First-principles data

## monoclinic Ca2Cu4Se3S [Cm, no. 8]
PET-MAD-S 1.6 (machine-learned potential) results
VRH shear modulus G: 28.79 GPa
modulus of elasticity (Hill average): 75.78 GPa
frequency of the highest optical mode at Γ in the computed cell: 270.1 cm-1
alloy formation enthalpy from the P-3m1 parent compounds CaCu2S2 and CaCu2Se2: 5.222 meV per atom
VRH Poisson's ratio: 0.316
speed of sound (longitudinal, polycrystalline): 4.500 km s⁻¹

## orthorhombic TaMoCuPt [Pmmm, no. 47]
MACE-MPA-0 (machine-learned potential) results
VRH shear modulus G: 80.58 GPa
modulus of elasticity (Hill average): 218.2 GPa
VRH Poisson's ratio: 0.354
speed of sound (longitudinal, polycrystalline): 4.920 km s⁻¹
polycrystalline transverse sound velocity: 2.339 km s⁻¹
Debye temperature from elastic constants: 317.0 K

## In2AlGaTe6 [P1]
PET-MAD-S 1.6 (machine-learned potential) results
VRH shear modulus G: 15.16 GPa
modulus of elasticity (Hill average): 37.31 GPa
VRH Poisson's ratio: 0.230
speed of sound (longitudinal, polycrystalline): 2.868 km s⁻¹
polycrystalline transverse sound velocity: 1.698 km s⁻¹
Debye temperature from elastic constants: 172.1 K

## monoclinic Ni3PdAg [C2/c, no. 15]
SevenNet-l3i5 (machine-learned potential) results
VRH shear modulus G: 50.87 GPa
modulus of elasticity (Hill average): 137.0 GPa
frequency of the highest optical mode at Γ in the computed cell: 252.2 cm-1
alloy formation enthalpy from the Immm parent compounds Pd4Ag and Ni4Ag: 45.23 meV per atom
VRH Poisson's ratio: 0.346
speed of sound (longitudinal, polycrystalline): 4.706 km s⁻¹